[DFT-HSE06] wurtzite aluminium nitride, C_N-Zr_Al associate, charge -1, spin 1/2, about Cs symmetry, nucleus: Zr with 4 N at 2.09 to 2.78 Å and 1 C at 2.14 Å, part of the defect and with the most spin (remark: hardly checked against measurements for such a metal; the orbital term is left out, and may be large; the isotropic part lacks core polarization): ⁹¹Zr anisotropic hyperfine coupling constant b (A∥ = a + 2b) = -13.1 MHz
[PBEsol on HSE06 geometries] monoclinic ZrO2 (space group P21/c), C on O's site next to Si on Zr's site, charge +3, spin 1/2, on the O site with 3 Zr at a mean 2.09 Å, about C1 symmetry, nucleus: Zr with 7 O at 2.03 to 2.35 Å, 3.37 Å from the atom with the most spin (remark: the isotropic part lacks core polarization): ⁹¹Zr anisotropic hyperfine coupling constant b (A∥ = a + 2b) = -1.21 MHz